crystal	space group	case	theory	remark	formation energy [eV/atom]
InAlAsP	#156	-	GGA-PBE	-	-0.4
Rb2NiTe2	Immm	-	AM05	-	-0.6
Al4InN5	R-3m	-	GGA-PBE	doubtful: it includes the strain energy of another functional's geometry	-1.0
PbTe	-	sheet	SevenNet-l3i5 (machine-learned potential)	-	-0.3